monoclinic MoZrS4 in No. 8
functional: optB86b-vdW
near-Fermi-level density of states (DOS, window half-width ≈ 0.2 eV): 0.591 states/eV per atom

rhombohedral Ti2ZrSe6 in No. 148
functional: rVV10
near-Fermi-level density of states (DOS, window half-width ≈ 0.2 eV): 0.260 states/eV per atom
Hill shear modulus: 22.25 GPa
Hill Young's modulus E_H: 55.61 GPa
elastic tensor component C11: 105.7 GPa
elastic tensor component C12: 26.77 GPa
elastic tensor component C13: 15.19 GPa

infinite-layer NiLaO2, -2.4% biaxial strain in the (001) plane
functional: LDA
near-Fermi-level density of states (DOS, window half-width ≈ 0.2 eV): 0.312 states/eV per atom
⟨v_F⟩: 5.110 10⁵ m/s
max. atomic spin moment m_s: 0.000 μ_B
energy relative to the unstrained structure: 20.75 meV per atom
mean in-plane stress (negative in compression): -11.49 GPa

hexagonal Sc2AsSe in No. 194
functional: HSE06
near-Fermi-level density of states (DOS, window half-width ≈ 0.2 eV): 0.418 states/eV per atom

orthorhombic Al2GaCo in No. 63
functional: HISS
near-Fermi-level density of states (DOS, window half-width ≈ 0.2 eV): 0.198 states/eV per atom

rhombohedral WMo2B6 in No. 166
functional: HISS
near-Fermi-level density of states (DOS, window half-width ≈ 0.2 eV): 0.243 states/eV per atom

monoclinic MoAs2 (molybdenum diarsenide) in No. 12, +2.25% shear strain between [001] and [010]
functional: HISS
near-Fermi-level density of states (DOS, window half-width ≈ 0.2 eV): 0.139 states/eV per atom
energy relative to the unstrained structure: 1.733 meV per atom
shear stress τ: 1.521 GPa

monoclinic Pt2TiSe5Te in No. 8, at 3 GPa
functional: r2SCAN+D3(BJ)
near-Fermi-level density of states (DOS, window half-width ≈ 0.2 eV): 0.147 states/eV per atom

tetragonal ZnMnLa6N2 in No. 139, +2.4% biaxial strain in the (110) plane
functional: PBEsol+SOC
near-Fermi-level density of states (DOS, window half-width ≈ 0.2 eV): 0.996 states/eV per atom
max. atomic spin moment m_s: 3.638 μ_B
magnitude of the largest atomic orbital magnetic moment: 0.009 μ_B

orthorhombic ZrHf2N in No. 65, +2.4% uniaxial strain along [010]
functional: vdW-DF
near-Fermi-level density of states (DOS, window half-width ≈ 0.2 eV): 0.511 states/eV per atom
⟨v_F⟩: 3.558 10⁵ m/s
energy relative to the unstrained structure: 6.355 meV per atom
uniaxial tensile stress (negative in compression): 4.454 GPa

Ta4V2C3 in P3m1
functional: PBEsol
near-Fermi-level density of states (DOS, window half-width ≈ 0.2 eV): 0.337 states/eV per atom
Hill shear modulus: 137.4 GPa
Hill Young's modulus E_H: 349.5 GPa
elastic tensor component C11: 482.4 GPa
elastic tensor component C12: 154.7 GPa
elastic tensor component C13: 133.9 GPa

beta-tantalum heminitride
functional: r²SCAN
near-Fermi-level density of states (DOS, window half-width ≈ 0.2 eV): 0.310 states/eV per atom

tetragonal Au3RhTa4 in No. 139
functional: optPBE-vdW
near-Fermi-level density of states (DOS, window half-width ≈ 0.2 eV): 0.653 states/eV per atom

TaWMo2P4 in Fmm2
functional: PBEsol
near-Fermi-level density of states (DOS, window half-width ≈ 0.2 eV): 0.404 states/eV per atom
Hill shear modulus: 142.4 GPa
Hill Young's modulus E_H: 355.8 GPa
isotropic Poisson ratio (VRH): 0.249
polycrystalline longitudinal elastic wave velocity v_l: 6.609 km/s
speed of sound (shear waves, polycrystal): 3.821 km/s

orthorhombic PtPd2MnO6 in No. 65
functional: r²SCAN
near-Fermi-level density of states (DOS, window half-width ≈ 0.2 eV): 0.369 states/eV per atom
near-E_F spin polarization: -5.77 %
max. atomic spin moment m_s: 4.145 μ_B

tetragonal ZnPt2ScLa in No. 119, +1.5% biaxial strain in the (001) plane
functional: LDA
near-Fermi-level density of states (DOS, window half-width ≈ 0.2 eV): 0.747 states/eV per atom

tetragonal Ru2LaSrGe2 in No. 99
functional: r²SCAN
near-Fermi-level density of states (DOS, window half-width ≈ 0.2 eV): 0.679 states/eV per atom
polarization-averaged intraband plasma energy: 2.551 eV
intraband plasma energy for polarisation parallel to the basal plane: 2.454 eV
ħω_p,c: 2.735 eV
⟨ρλ⟩ (orientational average): 22.41 10⁻¹⁶ Ω m²
basal-plane ρλ: 24.03 10⁻¹⁶ Ω m²

NiAs-type IrSn in P63/mmc, at 6 GPa
functional: HSE06
near-Fermi-level density of states (DOS, window half-width ≈ 0.2 eV): 0.278 states/eV per atom
⟨v_F⟩: 10.84 10⁵ m/s

trigonal In2B2AsP3 in No. 156
functional: rSCAN
near-Fermi-level density of states (DOS, window half-width ≈ 0.2 eV): 0.288 states/eV per atom

tetragonal CuHf2ZrN in No. 123
functional: HSEsol+SOC
near-Fermi-level density of states (DOS, window half-width ≈ 0.2 eV): 0.315 states/eV per atom

delta1-molybdenum mononitride, +0.75% shear strain between [1-100] and [11-20]
functional: HSE06
near-Fermi-level density of states (DOS, window half-width ≈ 0.2 eV): 0.439 states/eV per atom
⟨v_F⟩: 7.768 10⁵ m/s
energy relative to the unstrained structure: 0.424 meV per atom
shear stress τ: 1.844 GPa

orthorhombic TaTi2C3 in No. 71
functional: PBEsol
near-Fermi-level density of states (DOS, window half-width ≈ 0.2 eV): 0.271 states/eV per atom
polarization-averaged intraband plasma energy: 5.574 eV
⟨ρλ⟩ (orientational average): 10.65 10⁻¹⁶ Ω m²

tetragonal SnSrP in No. 129
functional: PBEsol
near-Fermi-level density of states (DOS, window half-width ≈ 0.2 eV): 0.267 states/eV per atom
polarization-averaged intraband plasma energy: 4.116 eV
intraband plasma energy for polarisation parallel to the basal plane: 4.836 eV
ħω_p,c: 2.012 eV
⟨ρλ⟩ (orientational average): 26.06 10⁻¹⁶ Ω m²
basal-plane ρλ: 19.76 10⁻¹⁶ Ω m²

hexagonal NbHf3C2N2 in No. 187
functional: r²SCAN
near-Fermi-level density of states (DOS, window half-width ≈ 0.2 eV): 0.229 states/eV per atom

orthorhombic Ca2SiAl in No. 63, on the lattice of Ca2GaAl
functional: r²SCAN
near-Fermi-level density of states (DOS, window half-width ≈ 0.2 eV): 0.516 states/eV per atom

trigonal Zr2WS3Se3 in No. 156
functional: TASK
near-Fermi-level density of states (DOS, window half-width ≈ 0.2 eV): 0.186 states/eV per atom

orthorhombic CuMo3 in No. 65, on the lattice of V3Cu
functional: mBEEF
near-Fermi-level density of states (DOS, window half-width ≈ 0.2 eV): 0.499 states/eV per atom
⟨v_F⟩: 7.416 10⁵ m/s

monoclinic Pb4GeSn3 in No. 3
functional: LDA
near-Fermi-level density of states (DOS, window half-width ≈ 0.2 eV): 0.187 states/eV per atom
Hill shear modulus: 19.94 GPa
Hill Young's modulus E_H: 51.47 GPa
isotropic Poisson ratio (VRH): 0.290
polycrystalline longitudinal elastic wave velocity v_l: 2.946 km/s
speed of sound (shear waves, polycrystal): 1.601 km/s

quaternary Heusler SnNiCoMn, +1% biaxial strain in the (001) plane
functional: HISS
near-Fermi-level density of states (DOS, window half-width ≈ 0.2 eV): 0.174 states/eV per atom
near-E_F spin polarization: 31.97 %
max. atomic spin moment m_s: 4.272 μ_B
energy relative to the unstrained structure: 1.467 meV per atom
mean in-plane stress (negative in compression): 1.651 GPa

orthorhombic CuNi in No. 38, on the lattice of RhCu
functional: r2SCAN+rVV10
near-Fermi-level density of states (DOS, window half-width ≈ 0.2 eV): 1.032 states/eV per atom
near-E_F spin polarization: -63.25 %
max. atomic spin moment m_s: 0.647 μ_B

tetragonal Ga2Au2Ba in No. 139
functional: r²SCAN
near-Fermi-level density of states (DOS, window half-width ≈ 0.2 eV): 0.532 states/eV per atom
polarization-averaged intraband plasma energy: 5.381 eV
intraband plasma energy for polarisation parallel to the basal plane: 5.998 eV
ħω_p,c: 3.864 eV
⟨ρλ⟩ (orientational average): 12.37 10⁻¹⁶ Ω m²
basal-plane ρλ: 10.09 10⁻¹⁶ Ω m²

Cr3Si-type RhNb3, +1.5% biaxial strain in the (001) plane, other dimensions held
functional: r2SCAN-L
near-Fermi-level density of states (DOS, window half-width ≈ 0.2 eV): 0.742 states/eV per atom
energy relative to the unstrained structure: 10.99 meV per atom
mean in-plane stress (negative in compression): 6.913 GPa